[optB88-vdW//r2SCAN+rVV10] clean Cu(111), reaction HfI4 → HfI3* + I* at a full inhibitor layer of butylphosphonic acid (bound by BuPO3H2 → PC4H10O3* + ½ H2; 5.4 per nm²), less one molecule per cell,, 1.48 nm² cell (remark: not checked against measurements; a lower path may exist; from a constrained structure, not a true saddle; the inhibitors move aside, over an unknown barrier; the reference layer relaxed to a lower form; the top may be a constrained point on the way into the layer): ΔE_TS (vs. separated reactants) = 1.87 eV, transition-state destabilization by the inhibitor (positive if raised), inhibited minus uninhibited surface at their respective best sites = 3.83 eV
[ωB97M-V//r2SCAN+rVV10] amorphous Al2O3 with 7.2×10¹⁴ OH/cm², reaction [C2H3O2]* + MoO2(acac)2 → acac* + [C2H3O2]MoO2(acac)* (MoO2(acac)2 = bis(acetylacetonato)dioxomolybdenum) at a full inhibitor layer of acetic acid (bound by AcOH + OH* → C2H3O2* + H2O; 5.4 per nm²), less one molecule per cell,, 1.11 nm² cell (remark: not checked against measurements; from a constrained structure, not a true saddle; one patch of a glass that a learned potential made; the reference layer relaxed to a lower form; the slab has a lower form): ΔE_TS (vs. separated reactants) = 1.09 eV, E_a from the adsorbed state = 2.45 eV
[rev-vdW-DF2//r2SCAN+rVV10] clean W(110), reaction [C6H6N]* + HfCpCl3 → Cl* + [C6H6N]Hf(C5H5)Cl2* (HfCpCl3 = trichloro(cyclopentadienyl)hafnium) at a full inhibitor layer of aniline (bound by aniline → C6H6N* + ½ H2; 2.7 per nm²), 1.48 nm² cell (remark: not checked against measurements; an unconfirmed saddle): ΔE_TS (vs. separated reactants) = -0.30 eV, E_a from the adsorbed state = 0.36 eV
[rev-vdW-DF2//r2SCAN+rVV10] clean Ru(0001), reaction [C6H5S]* + Hf(NMe2)4 → NMe2* + [C6H5S]Hf(NMe2)3* (Hf(NMe2)4 = tetrakis(dimethylamido)hafnium) at a full inhibitor layer of benzenethiol (bound by PhSH → C6H5S* + ½ H2; 1.9 per nm²), 1.57 nm² cell (remark: not checked against measurements; from a constrained structure, not a true saddle): ΔE_TS (vs. separated reactants) = 0.83 eV, E_a from the adsorbed state = 1.56 eV
[rev-vdW-DF2//r2SCAN+rVV10] hydroxylated monoclinic ZrO2(-111), with 4.5 bridging OH per nm², carrying the product of O-H* + Mo(NMe2)4 → O-Mo(NMe2)3* + HNMe2, reaction Mo(NMe2)3* + H2 → MoH(NMe2)2* + HNMe2 (with further changes of bonds), 1.33 nm² cell (remark: not checked against measurements; a barrierless path may exist; the precursor's own reaction is doubtful): ΔE_TS (vs. separated reactants) = 0.79 eV
[ωB97M-V//r2SCAN+rVV10] amorphous SiO2 with 4.1 OH per nm², reaction RuCpEt(CO)2 → Ru(C5H5)Et(CO)* + CO (RuCpEt(CO)2 = dicarbonyl(cyclopentadienyl)(ethyl)ruthenium) at a full inhibitor layer of bis(dimethylamino)dimethylsilane (bound by SiMe2(NMe2)2 + H* → SiC4H12N* + C2H7N; 2.1 per nm²), less one molecule per cell,, 1.45 nm² cell (remark: not checked against measurements; from a constrained structure, not a true saddle; one patch of a glass that a learned potential made; the reference layer relaxed to a lower form; the slab has a lower form): ΔE_TS (vs. separated reactants) = 1.40 eV, E_a from the adsorbed state = 2.24 eV, transition-state destabilization by the inhibitor (positive if raised), inhibited minus uninhibited surface at their respective best sites = 0.29 eV
[r2SCAN+rVV10] bare c-TaN(100) (distorted), reaction MoCl5 → MoCl4* + Cl*, 1.54 nm² cell (remark: this method missed its lab check on barriers; a structure isn't fully relaxed; from a constrained structure, not a true saddle; the ideal slab's distortion is peculiar to this cell): ΔE_TS (vs. separated reactants) = -7.39 eV
[r2SCAN+rVV10] clean Pt(111), reaction [C4H9O3P]H* + MoCl5 → [C4H9O3P]MoCl4* + HCl at a full inhibitor layer of butylphosphonic acid (bound by BuPO3H2 → PC4H10O3* + ½ H2; 4.8 per nm²), 1.67 nm² cell (remark: not checked against measurements; from a constrained structure, not a true saddle; the products lie above the transition state): ΔE_TS (vs. separated reactants) = -0.33 eV
[rev-vdW-DF2//r2SCAN+rVV10] clean CoSi2(111) terminated by a Si-Co-Si trilayer, reaction Hf(NMe2)4 → Hf(NMe2)3* + NMe2* (Hf(NMe2)4 = tetrakis(dimethylamido)hafnium) at a full inhibitor layer of (dimethylamino)trimethylsilane (bound by SiMe3(NMe2) → SiC5H14N* + H*; 2.7 per nm²), 1.10 nm² cell (remark: not checked against measurements; a surface atom is drawn up, over an unknown barrier; from a constrained structure, not a true saddle): ΔE_TS (vs. separated reactants) = 3.71 eV, E_a from the adsorbed state = 4.36 eV, transition-state destabilization by the inhibitor (positive if raised), inhibited minus uninhibited surface at their respective best sites = 6.31 eV
[rev-vdW-DF2//r2SCAN+rVV10] clean Mo(110), reaction Mo(CO)6 → Mo(CO)5* + CO* at a full inhibitor layer of butanethiol (bound by BuSH → C4H9S* + ½ H2; 5.9 per nm²), less one molecule per cell,, 1.54 nm² cell (remark: not checked against measurements; the inhibitors move aside, over an unknown barrier; the top may be a constrained point on the way into the layer; the top of the way in, as none of the reaction's own was located): ΔE_TS (vs. separated reactants) = 1.40 eV, transition-state destabilization by the inhibitor (positive if raised), inhibited minus uninhibited surface at their respective best sites = 6.03 eV
[optB88-vdW//r2SCAN+rVV10] amorphous HfO2 with 6.7×10¹⁴ OH/cm², reaction Hf(NMe2)4 → HfC8H24N4(H)* (in which the surface's O-H bond parts, with what it took from the surface in brackets; Hf(NMe2)4 = tetrakis(dimethylamido)hafnium) at a full inhibitor layer of isopropanol (bound by iPrOH + OH* → C3H7O* + H2O; 5.0 per nm²), less one molecule per cell,, 1.19 nm² cell (remark: not checked against measurements; one patch of a glass that a learned potential made): ΔE_TS (vs. separated reactants) = 0.07 eV, E_a from the adsorbed state = 1.01 eV, reaction energy from the separated reactants to the adsorbed products = -0.05 eV
[rev-vdW-DF2//r2SCAN+rVV10] bare TiN(100) slab, reaction LaCp3 → C15H14La* + H* (by C-H scission, on the surface's metal atoms; LaCp3 = tris(cyclopentadienyl)lanthanum) at a full inhibitor layer of aniline (bound by aniline → C6H6N* + ½ H2; 4.5 per nm²), less one molecule per cell,, 1.78 nm² cell (remark: not checked against measurements): ΔE_TS (vs. separated reactants) = 0.27 eV, E_a from the adsorbed state = 1.13 eV, transition-state destabilization by the inhibitor (positive if raised), inhibited minus uninhibited surface at their respective best sites = 0.07 eV
[optB88-vdW//r2SCAN+rVV10] La2O3(0001) (hexagonal, hydroxylated, 10.0 OH/nm²), reaction O-H* + HfCl4 → O-HfCl3* + HCl at a full inhibitor layer of aniline (bound by aniline + OH* → C6H6N* + H2O; 3.3 per nm²), less one molecule per cell,, 1.20 nm² cell (remark: not checked against measurements; from a constrained structure, not a true saddle; the slab has a lower form; the surface has many forms, and lower ones may exist; the true top may be higher): ΔE_TS (vs. separated reactants) = -1.16 eV, E_a from the adsorbed state = 0.59 eV, transition-state destabilization by the inhibitor (positive if raised), inhibited minus uninhibited surface at their respective best sites = 1.15 eV
[HSE06-D3(BJ)//r2SCAN+rVV10] a-Si2N2O surface with 1.7 NH2 nm⁻², 3.4 OH nm⁻² and 3.4 NH nm⁻², reaction O-[C3H9Si]* + Ru(EtCp)2 → O-Ru(EtCp)* + [C3H9Si]EtCp (Ru(EtCp)2 = bis(ethylcyclopentadienyl)ruthenium) at a full inhibitor layer of (dimethylamino)trimethylsilane (bound by SiMe3(NMe2) + H* → SiC3H9* + C2H7N; 2.5 per nm²), 1.18 nm² cell (remark: not checked against measurements; from a constrained structure, not a true saddle; its edge-sharing tetrahedra may be unusually reactive; one patch of a glass that a learned potential made; the slab has a lower form): ΔE_TS (vs. separated reactants) = 4.94 eV, E_a from the adsorbed state = 5.64 eV
[optB88-vdW//r2SCAN+rVV10] bare Rh(111), reaction [C6H6N]* + Ru(tmm)(CO)3 → [C6H6N]Ru(tmm)(CO)2* + CO (Ru(tmm)(CO)3 = tricarbonyl(trimethylenemethane)ruthenium) at a full inhibitor layer of aniline (bound by aniline → C6H6N* + ½ H2; 3.0 per nm²), 0.99 nm² cell (remark: not checked against measurements; an unconfirmed saddle; its electronic state is in doubt; r2SCAN+rVV10's magnetism here may be an artefact): ΔE_TS (vs. separated reactants) = 0.94 eV, E_a from the adsorbed state = 1.85 eV
[optB88-vdW//r2SCAN+rVV10] clean Co(0001), reaction CoCp(CO)2 → Co(CO)2* + C5H5* (CoCp(CO)2 = dicarbonyl(cyclopentadienyl)cobalt) at a full inhibitor layer of aniline (bound by aniline → C6H6N* + ½ H2; 2.0 per nm²), less one molecule per cell,, 1.47 nm² cell (remark: not checked against measurements; from a constrained structure, not a true saddle; other bonds change too): ΔE_TS (vs. separated reactants) = -1.30 eV, E_a from the adsorbed state = 1.37 eV, transition-state destabilization by the inhibitor (positive if raised), inhibited minus uninhibited surface at their respective best sites = 0.77 eV
[r2SCAN+rVV10] amorphous RuO2 film on Ru(0001) bearing 3.8 OH/nm² (model of the native oxide on Ru), reaction O-H* + Ru(tmm)(CO)3 → O-Ru(CO)3(tmm·H)* (Ru(tmm)(CO)3 = tricarbonyl(trimethylenemethane)ruthenium) at a full inhibitor layer of acetylacetone (enol) (bound by Hacac + OH* → C5H7O2* + H2O; 2.5 per nm²), less one molecule per cell,, 1.57 nm² cell (remark: not checked against measurements; from a constrained structure, not a true saddle; one patch of a glass that a learned potential made; the true top may be higher): ΔE_TS (vs. separated reactants) = 0.31 eV, transition-state destabilization by the inhibitor (positive if raised), inhibited minus uninhibited surface at their respective best sites = 0.40 eV
[HSE06-D3(BJ)//r2SCAN+rVV10] hydroxylated rutile SnO2(110), with 4.7 terminal OH and 4.7 bridging OH per nm², reaction O-[C3H9Si]* + MoO2Cl2 → O-MoOCl2(O[C3H9Si])* at a full inhibitor layer of (dimethylamino)trimethylsilane (bound by SiMe3(NMe2) + H* → SiC3H9* + C2H7N; 2.3 per nm²), less one molecule per cell,, 1.29 nm² cell (remark: not checked against measurements; a structure isn't fully relaxed; from a constrained structure, not a true saddle; sensitive to the slab's thickness): ΔE_TS (vs. separated reactants) = 1.01 eV, E_a from the adsorbed state = 2.13 eV
[rev-vdW-DF2//r2SCAN+rVV10] bare tetragonal W2N(001), of the β-Mo2N type, reaction MoO2Cl2 → MoO2Cl* + Cl* at a full inhibitor layer of (dimethylamino)trimethylsilane (bound by SiMe3(NMe2) → SiC5H14N* + ½ H2; 2.0 per nm²), less one molecule per cell,, 1.46 nm² cell (remark: not checked against measurements; its electronic state is in doubt; the slab has a lower form): ΔE_TS (vs. separated reactants) = -4.38 eV, E_a from the adsorbed state = 0.77 eV, transition-state destabilization by the inhibitor (positive if raised), inhibited minus uninhibited surface at their respective best sites = 1.21 eV, reaction energy from the separated reactants to the adsorbed products = -5.31 eV
[optB88-vdW//r2SCAN+rVV10] Si0.5Ge0.5(100) carrying OH on the Si and H on the Ge of each dimer, alternately on either side of the row, reaction O-[C3H9Si]* + MoCl5 → O-MoCl4* + [C3H9Si]Cl at a full inhibitor layer of (dimethylamino)trimethylsilane (bound by SiMe3(NMe2) + H* → SiC3H9* + C2H7N; 3.3 per nm²), less one molecule per cell,, 1.22 nm² cell (remark: not checked against measurements; an electron may have moved between the precursor and the surface; one random arrangement of the alloy): ΔE_TS (vs. separated reactants) = 1.08 eV, E_a from the adsorbed state = 2.39 eV
[rev-vdW-DF2//r2SCAN+rVV10] native oxide of molybdenum, modeled as amorphous MoO3 with 4.1 OH per nm², reaction [C6H6N]* + Ru(tmm)(CO)3 → [C6H6N]Ru(tmm)(CO)2* + CO (Ru(tmm)(CO)3 = tricarbonyl(trimethylenemethane)ruthenium) at a full inhibitor layer of aniline (bound by aniline + OH* → C6H6N* + H2O; 2.7 per nm²), less one molecule per cell,, 1.46 nm² cell (remark: not checked against measurements; a structure isn't fully relaxed; from a constrained structure, not a true saddle; one patch of a glass that a learned potential made): ΔE_TS (vs. separated reactants) = 1.60 eV, E_a from the adsorbed state = 2.46 eV
[optB88-vdW//r2SCAN+rVV10] wurtzite CoO(0001) with 5.7 bridging OH per nm² (a model of native cobalt oxide), reaction MoO2Br2 → MoO2Br* + Br* (with one of the surface's O pulled off it and onto the Mo in the product's settled form), 1.40 nm² cell (remark: r2SCAN+rVV10 missed its lab check on barriers; a lower path may exist; an unconfirmed saddle; this method nearly closes the oxide's gap): ΔE_TS (vs. separated reactants) = -1.94 eV